Calculated properties

Task: estimate the RPBE ΔSCF on r²SCAN+rVV10 geometries result for a surface Ta atom (bonded to 5 N, and to Cl of the adsorbate; 0.6 Å below the adsorbate-free surface's top heavy atom) beside reacted ClF3 (split into Cl (on Ta) and 3 × F (on Ta)) on adsorbate-free cubic-phase TaN(100) with structural distortion (surface coverage 0.65 nm⁻²) (remark: its lab check passed, but had no case like this; the thin slab distorts; the surface is metastable, as it has a lower form; the slab is probably too thin, so it may be 0.4 eV off; its calibration, in a metal, may not carry over; other products may be lower).
Answer: Ta 4f7/2 XPS peak position on a Fermi-referenced binding-energy scale calibrated with one measured line 24.02 eV